Simulation summary

| Crystal | Symmetry | Case | Theory | Ionization energy [eV] |
|---|---|---|---|---|
| cadmium zinc selenide (CdZn2Se3) | - | 2D sheet | HSEsol | 6.6 |
| Ca2CdSbBi(100) slab | #36 | 4.7 Å thick film | HSE | 4.6 |
| GaIn4P4As(100) slab | #119 | 4.1 Å thick film | r²SCAN | 5.4 |
| lithium strontium tin selenide (Li2SrSnSe4) | #121 | (100) surface, 3.5 Å thick film | PBEsol+D3(BJ) | 5.7 |